Computed values

quartz (silica) (space group P3_221), defect pair of zirconium substituting for silicon and a potassium interstitial (Zr_{Si}–K_{i}), charge 0, spin 1/2, about C1 symmetry, nucleus: K with 8 O at 2.43 to 3.04 Å, part of the defect, 3.22 Å from the atom with the most spin / HSE06 (remark: this charge is never the stable one; the isotropic part lacks core polarization) / isotropic ³⁹K hyperfine coupling a: 4.53 MHz / b for ³⁹K (A∥ = a + 2b): 0.26 MHz